{"compound": "tetragonal Pb4SnSeTe4", "space_group": "I4/mmm, tetragonal", "method": "r2SCAN meta-GGA", "calculated energy gap [eV]": 0.63}
{"compound": "orthorhombic ordered CaCd0.5Zn0.5Se2", "space_group": "Amm2, orthorhombic", "method": "r²SCAN50", "median optical transition energy [eV]": 8.810}
{"compound": "tetragonal CdCu2SiSe4", "space_group": "I-42m, tetragonal", "system": "lattice fixed to that of Cu2CdGeSe4", "method": "DFT (PBEsol)", "absorption edge at α = 10 μm⁻¹ [eV]": 1.615, "reflectivity at 589 nm [%]": 31.12, "589 nm refractive index": 3.269, "extinction coefficient k at 589 nm": 0.872, "193 nm refractive index": 1.925, "extinction coefficient k at 193 nm": 2.048}
{"compound": "VPbO2", "space_group": "R-3m", "system": "spins parallel", "method": "r2SCAN meta-GGA", "electronic density of states near the Fermi level (within about 0.4 eV) [states/eV per atom]": 0.715, "spin polarization near the Fermi level [%]": 92.18, "maximum site-projected spin moment [Bohr magnetons]": 1.699}
{"compound": "Ag3ScGa2Se6", "space_group": "I-4", "method": "PET-MAD-S 1.6 (machine-learned potential)", "lowest q = 0 optical phonon frequency ν_opt (minus sign if imaginary) [cm⁻¹]": 21.61}
{"compound": "rhombohedral In2Zr5C3", "space_group": "R-3m, rhombohedral", "method": "PET-OMAD-S (machine-learned potential)", "Hill-averaged shear modulus G_H [GPa]": 83.49, "VRH Young's modulus [GPa]": 204.1, "single-crystal elastic constant C11 [GPa]": 248.4, "single-crystal elastic constant C12 [GPa]": 70.08, "single-crystal elastic constant C13 [GPa]": 60.75, "single-crystal elastic constant C33 [GPa]": 224.2}
{"compound": "tetragonal TiAlNaSe4", "space_group": "I-4, tetragonal", "method": "HSE06 hybrid DFT", "calculated smallest direct gap [eV]": 2.574, "median optical transition energy [eV]": 5.550}
{"compound": "triclinic C3Se8", "space_group": "P-1, triclinic", "system": "pressurized to 1 GPa", "method": "HSE06+D3", "calculated smallest direct gap [eV]": 2.063}
{"compound": "monoclinic Pd3Si4", "space_group": "C2/m, monoclinic", "method": "r2SCAN meta-GGA", "minimum first-shell coordination distance d_min of Pd [Å]": 2.456, "longest Pd–X distance (X = first-shell neighbor) [Å]": 2.739}
{"compound": "tetragonal AlCo3Ti2", "space_group": "P4/mmm, tetragonal", "system": "biaxially strained by -2.25% in the (001) plane", "method": "DFT-LDA", "electronic density of states near the Fermi level (within about 0.2 eV) [states/eV per atom]": 1.073, "maximum site-projected spin moment [Bohr magnetons]": 0.000}
{"compound": "monoclinic Ni2Cu2TeO6", "space_group": "C2/m, monoclinic", "method": "DFT (PBEsol)", "remark": "doubtful", "formation energy per atom [eV/atom]": -0.65}
{"compound": "CuSe", "space_group": "C2/m", "method": "DFT-LDA", "remark": "doubtful: it relaxed to a cell whose proportions differ from the given one's by over 8%", "electronic density of states near the Fermi level (within about 0.2 eV) [states/eV per atom]": 0.460, "mean Fermi velocity ⟨v_F⟩ [10⁵ m/s]": 7.749}
{"compound": "orthorhombic Th4N2As2SO", "space_group": "C222, orthorhombic", "method": "DFT (PBEsol)", "directionally averaged hole effective mass (harmonic mean) [m_0]": 0.285, "median optical transition energy [eV]": 2.909}
{"compound": "tetragonal chromium(II) oxide (CrO)", "space_group": "P42/mmc, tetragonal", "system": "biaxially strained by -0.8% in the (001) plane", "method": "r2SCAN meta-GGA", "volume per atom [Å³/atom]": 11.5}
{"compound": "tetragonal NiPt2Fe2Mn", "space_group": "P4/mmm, tetragonal", "method": "revTPSS", "remark": "not the ground state", "net magnetic moment μ [Bohr magnetons per atom]": 1.86}
{"compound": "rhombohedral WNb4Se10", "space_group": "R3m, rhombohedral", "method": "SG4", "electronic density of states near the Fermi level (within about 0.4 eV) [states/eV per atom]": 0.596}